SbNS2F6 (C2/m) (pressurized to 1 GPa) was studied in r²SCAN+D3(BJ), where its largest F–ligand distance in the first coordination shell equals 1.894 Å and its volume change equals -5.057 %.